Simulation summary

crystal; case; theory; remark; BE(Ga 2p3/2) relative to E_vac of the surface prior to adsorption (single-line experimental calibration) [eV]
pristine surface of amorphous InGaZnO4; "surface Ga atom (bonded to 3 O, and to C of the adsorbate; 1.0 Å below the adsorbate-free surface's top heavy atom) beside reacted AlEt3 (split into C4H10Al (on O) and C2H5 (on Ga)), θ = 0.86 nm⁻²"; PBEsol ΔSCF on r2SCAN+rVV10 geometries; "its lab check passed, but had no case like this; one small patch, and a learned potential made the glass; its calibration, in a metal, may not carry over; other products may be lower"; 1122.92